Simulation summary

At the r²SCAN level, Nb<sub>3</sub>Bi<sub>2</sub>BaCsO<sub>12</sub> (space group R32, rhombohedral) shows an area-weighted mean surface energy from the Wulff construction of 0.33 J/m², an area fraction of the dominant facet family in the Wulff shape of 53 %, a flatness of the Wulff construction of 2.69, an equilibrium crystal shape (ECS) elongation of 1, a sphericity (Wulff construction) of 0.78 and a formation energy of a 5 nm nanoparticle of -2.413 eV per atom.
According to HSEsol, In<sub>8</sub>BiAg<sub>8</sub>Te<sub>7</sub>S<sub>7</sub>At (space group P1, triclinic) has a calculated band gap of 0.66 eV.
According to r²SCAN, Ta<sub>26</sub>CaC<sub>27</sub> (space group Fm-3m, cubic) has a volume of 11.2 A^3/atom.
At the B3LYP level, Al<sub>18</sub>Au<sub>17</sub>S<sub>36</sub>Br (space group P-6m2, hexagonal) shows a volume of 20.4 A^3/atom.
At the r²SCAN level, MAB phase manganese aluminum boride shows a mass density of 5.49 g/cm³, an energy of cohesion of 4.88 eV per atom and a Fermi-level density of states of 0.36 per eV per atom.
At the r²SCAN level, ZrHfAs (space group I4/mmm, tetragonal) shows a G of 58 GPa and an E-modulus of 153 GPa.
According to r2SCAN+U, scaled to measurement, CaMgSnS4 (space group P4122) (remark: relaxed in a mixed state, so perhaps too high) has a r²SCAN+U emission energy E<sub>em</sub> of Mn²⁺ of 2.31 eV.
At the HSE level, AlZnON (space group P4<sub>2</sub>/m, tetragonal) shows a calculated band gap of 3.60 eV.
At the HSE level, BeZnGeSiN<sub>4</sub> (space group Pc, monoclinic) shows an enthalpy of formation of -0.76 eV per atom.
According to r2SCAN+rVV10, Cd<sub>3</sub>S<sub>2</sub>Cl<sub>2</sub> (space group I2<sub>1</sub>3, cubic) has an enthalpy of formation of -0.99 eV per atom.
At the HSE level, HfCsAsS (space group P2<sub>1</sub>/m, monoclinic) shows a calculated band gap of 0.72 eV.
According to r²SCAN, D8₈ Mn<sub>5</sub>Si<sub>3</sub> has a mean energy for a set of vacant lattice sites of 1.60 eV.